First-principles data

Ag2AuSnSe4 (I-42m)
functional: r2SCAN+rVV10
electric field gradient Vzz at Au: 6.21 ×10²¹ V/m²
quadrupole asymmetry parameter for gold: 0.00
unsigned quadrupole coupling constant (QCC) of Au: 82.1 MHz
highest Au NQR frequency: 41.1 MHz

Sr4AgAuN2 (Amm2)
functional: r²SCAN
electric field gradient Vzz at Au: -15.5 ×10²¹ V/m²
quadrupole asymmetry parameter for gold: 0.15
unsigned quadrupole coupling constant (QCC) of Au: 205 MHz
highest Au NQR frequency: 103 MHz

MgPtAu2 (P4/mmm)
functional: r²SCAN
electric field gradient Vzz at Au: 15.4 ×10²¹ V/m²
quadrupole asymmetry parameter for gold: 0.70
unsigned quadrupole coupling constant (QCC) of Au: 204 MHz
highest Au NQR frequency: 110 MHz

La3Sc2Zn3 (Immm)
functional: r²SCAN
electric field gradient Vzz at Sc: -1.10 ×10²¹ V/m²
quadrupole asymmetry parameter for scandium: 0.19
unsigned quadrupole coupling constant (QCC) of Sc: 5.84 MHz
highest Sc NQR frequency: 1.25 MHz

Ag2HgIrF8 (P2/m)
functional: r²SCAN
electric field gradient Vzz at Ag: 3.47 ×10²¹ V/m²
quadrupole asymmetry parameter for silver: 0.05
electric field gradient Vzz at Hg: -39.4 ×10²¹ V/m²
quadrupole asymmetry parameter for mercury: 0.75
unsigned quadrupole coupling constant (QCC) of Hg: 369 MHz
highest Hg NQR frequency: 201 MHz

IrAl3 (P63/mmc)
functional: r²SCAN
electric field gradient Vzz at Ir: 10.9 ×10²¹ V/m²
quadrupole asymmetry parameter for iridium: 0.00
unsigned quadrupole coupling constant (QCC) of Ir: 215 MHz
highest Ir NQR frequency: 107 MHz

Au2Zn2In (P4/mbm)
functional: r²SCAN
electric field gradient Vzz at Au: -14.8 ×10²¹ V/m²
quadrupole asymmetry parameter for gold: 0.98
unsigned quadrupole coupling constant (QCC) of Au: 196 MHz
highest Au NQR frequency: 112 MHz

Hg2ZnCl6 (C2/c)
functional: r2SCAN+rVV10
electric field gradient Vzz at Hg: -36.8 ×10²¹ V/m²
quadrupole asymmetry parameter for mercury: 0.34
unsigned quadrupole coupling constant (QCC) of Hg: 344 MHz
highest Hg NQR frequency: 175 MHz

LaAuAs (P63/mmc)
functional: r²SCAN
electric field gradient Vzz at Au: -5.21 ×10²¹ V/m²
quadrupole asymmetry parameter for gold: 0.00
unsigned quadrupole coupling constant (QCC) of Au: 68.9 MHz
highest Au NQR frequency: 34.5 MHz

Ho3Ir2Ge3 (Cmcm)
functional: r²SCAN
electric field gradient Vzz at Ir: 27.0 ×10²¹ V/m²
quadrupole asymmetry parameter for iridium: 0.06
unsigned quadrupole coupling constant (QCC) of Ir: 533 MHz
highest Ir NQR frequency: 267 MHz

Ag3Au4Ge (I4/mmm)
functional: r²SCAN
electric field gradient Vzz at Au: -6.21 ×10²¹ V/m²
quadrupole asymmetry parameter for gold: 0.96
unsigned quadrupole coupling constant (QCC) of Au: 82.2 MHz
highest Au NQR frequency: 47.0 MHz

La3Pt4Au2 (C2/m)
functional: r²SCAN
electric field gradient Vzz at Au: 23.6 ×10²¹ V/m²
quadrupole asymmetry parameter for gold: 0.73
unsigned quadrupole coupling constant (QCC) of Au: 312 MHz
highest Au NQR frequency: 169 MHz

RhPt4 (I4/m)
functional: r²SCAN
electric field gradient Vzz at Rh: -0.13 ×10²¹ V/m²
electric field gradient Vzz at Pt: -1.13 ×10²¹ V/m²
quadrupole asymmetry parameter for platinum: 0.69

TiIrAu (Cmcm)
functional: r²SCAN
electric field gradient Vzz at Ir: -10.9 ×10²¹ V/m²
quadrupole asymmetry parameter for iridium: 0.52

Tl3BiSe4 (R-3m)
functional: r2SCAN+rVV10
electric field gradient Vzz at Bi: 1.28 ×10²¹ V/m²
quadrupole asymmetry parameter for bismuth: 0.00
unsigned quadrupole coupling constant (QCC) of Bi: 13.0 MHz
highest Bi NQR frequency: 2.17 MHz

Mo2Pt (I41/amd)
functional: r²SCAN
electric field gradient Vzz at Pt: -4.04 ×10²¹ V/m²
quadrupole asymmetry parameter for platinum: 0.42